We ran B3LYP-D4/C-PCM with no outer waters on [In(H3SiO4)2(H2O)5]+ in aqueous media (pentagonal bipyramidal, singlet, ligand bound by 2 O, protonated at O ×6; ligand, in any protonation state: silicate) and found that its distance from the most positive H to its bonded O atom is 0.971 angstrom, its zero-point vibrational energy is 580.2 kJ/mol and its In coordination number is 7.
When [Mg(C6H6O7)(H2O)3] in aqueous solution (octahedral, singlet, ligand bound by 1 alcohol OH and 2 carboxyl O, protonated at carboxyl O and coordinated alcohol O; ligand, in any protonation state: citrate) is calculated with B3LYP-D4/C-PCM with no outer waters, the distance from the most positive H to its bonded O atom is 0.970 angstrom, the zero-point vibrational energy is 533.8 kJ/mol and the Mg coordination number is 6.
When [WO(C3H2O4)(OH)(H2O)2] in aqueous solution (distorted octahedral, doublet, ligand bound by 2 carboxyl O; ligand, in any protonation state: malonate) is calculated with B3LYP-D4/C-PCM with no outer waters, the distance from the most positive H to its bonded O atom is 0.974 angstrom, the zero-point vibrational energy is 316.0 kJ/mol and the W coordination number is 6.
When [VO(C3H2O4)(H2O)3] in aqueous solution (distorted octahedral, doublet, ligand bound by 2 carboxyl O; ligand, in any protonation state: malonate) is calculated with B3LYP-D4/C-PCM with no outer waters, the distance from the most positive H to its bonded O atom is 0.972 angstrom, the zero-point vibrational energy is 348.2 kJ/mol and the V coordination number is 6.
We ran B3LYP-D4/C-PCM with no outer waters on aqueous [Ir(C3H2O4)(H2O)4]⁺ (octahedral, singlet, ligand bound by 2 carboxyl O; ligand, in any protonation state: malonate) and found that its distance from the most positive H to its bonded O atom is 0.975 angstrom, its zero-point vibrational energy is 418.4 kJ/mol and its Ir coordination number is 6.
When [Pd(C2H4NO2)(OH)(H2O)] in aqueous solution (square planar, singlet, ligand bound by 1 amine N and 1 carboxyl O; ligand, in any protonation state: glycinate) is calculated with B3LYP-D4/C-PCM with no outer waters, the distance from the most positive H to its bonded O atom is 0.973 angstrom, the zero-point vibrational energy is 287.0 kJ/mol and the Pd coordination number is 4.
We ran B3LYP-D4/C-PCM with no outer waters on [Au(C3H3O4)(H2O)] in aqueous solution (linear, singlet, ligand bound by 1 carboxyl O, protonated at carboxyl O; ligand, in any protonation state: malonate) and found that its distance from the most positive H to its bonded O atom is 0.975 angstrom, its zero-point vibrational energy is 238.2 kJ/mol and its Au coordination number is 2.
When [TeF2(OH)3]- in aqueous media (distorted square pyramidal, singlet) is calculated with B3LYP-D4/C-PCM with no outer waters, the distance from the most positive H to its bonded O atom is 0.974 angstrom, the zero-point vibrational energy is 108.0 kJ/mol and the Te coordination number is 5.
We ran B3LYP-D4/C-PCM with no outer waters on [Au(C5H7O2)(OH)(H2O)2]+ in aqueous media (square planar, singlet, ligand bound by 1 C; ligand, in any protonation state: acetylacetonate) and found that its distance from the most positive H to its bonded O atom is 0.975 angstrom, its zero-point vibrational energy is 460.6 kJ/mol and its Au coordination number is 4.
When aqueous [Zr(C4H5NO4)(OH)2(H2O)2] (pentagonal bipyramidal, singlet, ligand bound by 1 amine N and 2 carboxyl O; ligand, in any protonation state: iminodiacetate) is calculated with B3LYP-D4/C-PCM with no outer waters, the distance from the most positive H to its bonded O atom is 0.971 angstrom, the zero-point vibrational energy is 457.3 kJ/mol and the Zr coordination number is 7.
When the [Ni(C10H12N2O8)(OH)]³⁻ anion in water (octahedral, triplet, ligand bound by 2 amine N and 3 carboxyl O; ligand, in any protonation state: ethylenediaminetetraacetate) is calculated with B3LYP-D4/C-PCM with no outer waters, the distance from the most positive H to its bonded O atom is 0.967 angstrom, the zero-point vibrational energy is 653.3 kJ/mol and the Ni coordination number is 6.
When [Hf(C5HF6O2)(OH)3(H2O)] in aqueous solution (distorted octahedral, singlet, ligand bound by 2 carbonyl O; ligand, in any protonation state: hexafluoroacetylacetonate) is calculated with B3LYP-D4/C-PCM with no outer waters, the distance from the most positive H to its bonded O atom is 0.971 angstrom, the zero-point vibrational energy is 328.2 kJ/mol and the Hf coordination number is 6.
When [Ti(C6H4O2)(H2O)4]+ in aqueous media (octahedral, doublet, ligand bound by 2 phenolic O; ligand, in any protonation state: catecholate) is calculated with B3LYP-D4/C-PCM with no outer waters, the distance from the most positive H to its bonded O atom is 0.971 angstrom, the zero-point vibrational energy is 486.2 kJ/mol and the Ti coordination number is 6.
We ran B3LYP-D4/C-PCM with no outer waters on [CaBr(H2O)6]+ in aqueous media (capped octahedral, singlet) and found that its distance from the most positive H to its bonded O atom is 0.969 angstrom, its zero-point vibrational energy is 370.9 kJ/mol and its Ca coordination number is 7.
When [PdBr(H2O)3]+ in aqueous media (square planar, singlet) is calculated with B3LYP-D4/C-PCM with no outer waters, the distance from the most positive H to its bonded O atom is 0.976 angstrom, the zero-point vibrational energy is 202.6 kJ/mol and the Pd coordination number is 4.
When [Ce(C6H8N3O2)(H2O)7]²⁺(aq) (tricapped trigonal prismatic, doublet, ligand bound by 1 amine N and 1 carboxyl O, protonated at ring N; ligand, in any protonation state: L-histidinate) is calculated with B3LYP-D4/C-PCM with no outer waters, the distance from the most positive H to its bonded O atom is 0.970 angstrom, the zero-point vibrational energy is 833.4 kJ/mol and the Ce coordination number is 9.
When aqueous [Ge(C2H3O2)2(OH)4]²⁻ (octahedral, singlet, ligand bound by 2 carboxyl O; ligand, in any protonation state: acetate) is calculated with B3LYP-D4/C-PCM with no outer waters, the distance from the most positive H to its bonded O atom is 0.968 angstrom, the zero-point vibrational energy is 409.3 kJ/mol and the Ge coordination number is 6.
When the aqueous [GeOF(OH)]²⁻ ion (trigonal pyramidal, singlet) is calculated with B3LYP-D4/C-PCM with no outer waters, the distance from the most positive H to its bonded O atom is 0.970 angstrom, the zero-point vibrational energy is 41.0 kJ/mol and the Ge coordination number is 3.
We ran B3LYP-D4/C-PCM with no outer waters on [Mo(C2H4NO2)(H2O)4]²⁺(aq) (octahedral, quartet, ligand bound by 1 amine N and 1 carboxyl O; ligand, in any protonation state: glycinate) and found that its distance from the most positive H to its bonded O atom is 0.973 angstrom, its zero-point vibrational energy is 445.5 kJ/mol and its Mo coordination number is 6.